- ScHfPt6 (R-3m): DFT (r2SCAN) bulk modulus 230 GPa
- Ba3Ru2P4 (P21): DFT (r2SCAN) formation energy from the elements -1.13 eV per atom
- BiGaO3 (P31), (01-12) facet: DFT (r2SCAN) (remark: perhaps lowered by a distortion) surface energy per unit area 1.08 J m-2
- LiBe4As3 (R3m): DFT (r2SCAN) magnetic moment per atom 0.00 Bohr magnetons per atom
- CaAgSe2 (R-3m): DFT (r2SCAN) formation energy from the elements -1.12 eV per atom
- ZnPdV2O6 (P1): r2SCAN+U (remark: the magnetic order is undecided) max. atomic moment 0.75 μ_B, saturation magnetisation μ_0M_s 0.10 T, magnitude of the spin polarization at the Fermi level 20 %, energy gain of the FM state over the most stable alternative spin configuration 1 meV per magnetic atom
- InGe2 (P-3m1): DFT (r2SCAN) magnetic moment per atom 0.00 Bohr magnetons per atom
- Sn3SiO5 (C2): r2SCAN+rVV10 formation energy from the elements -1.95 eV per atom